DFT results

crystal, symmetry, functional, remark, K/G, speed of longitudinal sound waves [km/s], transverse wave speed c_T [km/s], average sound speed v_avg [km/s], θ_Debye [K], lower limit of lattice thermal conductivity [W/(m K)]
rhombohedral Ba1 Cu1 Ga1 Ni1, #160, r2SCAN, "metallic, and in good metals electrons carry most of the heat", 2.75, 3.81, 1.89, 2.12, 227, 0.54
orthorhombic Ga6 Mn2 Zr3, #59, r2SCAN, "metallic, and in good metals electrons carry most of the heat", 1.42, 5.30, 3.19, 3.53, 409, 0.98
rhombohedral Fe3 Y1, #166, r2SCAN, "metallic, and in good metals electrons carry most of the heat", 1.98, 5.21, 2.86, 3.19, 379, 0.97
triclinic Fe2 Mn3 O24 P6 Ti1, #1, r2SCAN+U, -, 2.40, 7.80, 4.03, 4.52, 587, 1.7